Bi5SbWO12 [P1]; DFT-PBEsol; mean electronic relative permittivity: 6.970; long-wavelength refractive index (mean over directions): 2.640
Ti5W [P4/mmm]; DFT (r2SCAN); volume: 17 Å³/atom
Ba2LuPO6 [Fm-3m]; PET-MAD-S 1.6 (machine-learned potential); volume: 13 Å³/atom
Sr2LuBiO6 [Fm-3m]; DFT (r2SCAN); volume: 15 Å³/atom
Hf2GaC [P6_3/mmc]; DFT-PBEsol; density of states within about 0.2 eV of the Fermi level: 0.289 states/eV per atom; shear modulus (Hill average): 108.7 GPa; Young's modulus (Hill average): 262.5 GPa; elastic constant C11: 311.3 GPa; elastic constant C12: 77.11 GPa; elastic constant C13: 76.32 GPa
magnesium metagermanate [P2_1/m], (001)-plane biaxial strain: +1.2%; HSE06+D3; lowest optical phonon at the zone centre (negative if imaginary): 87.26 cm⁻¹
Hf2VMo2 [R-3m], +3.6% [11-20] uniaxial strain, lateral dimensions fixed; hybrid DFT (HSE06) (remark: without LO-TO splitting); top optical phonon: 233 cm-1
In6WO12 [R-3], (0001)-plane biaxial strain: +3%; r2SCAN+D3(BJ)-ATM; lowest optical phonon at the zone centre (negative if imaginary): 72.15 cm⁻¹; mean electronic relative permittivity: 4.877; long-wavelength refractive index (mean over directions): 2.208; birefringence (extraordinary less ordinary index): -0.055
Pb2CdSnTe4 [R3m]; DFT-PBEsol; bulk modulus: 48 GPa
HfTaGa [Fmmm]; DFT (r2SCAN); electron-phonon coupling constant λ: 0.237; electrons' mean free path at 300 K: 10.56 nm
Ba2GeSe4 [Ama2], (001) in-plane biaxial strain of -2.4%, no out-of-plane cell relaxation; DFT (r2SCAN); energy relative to the unstrained cell: 7.258 meV/atom; mean in-plane stress, positive in tension: -1.563 GPa
Y4Ir3Pd [P4/mmm]; DFT-PBEsol; energy of formation: -0.8 eV/atom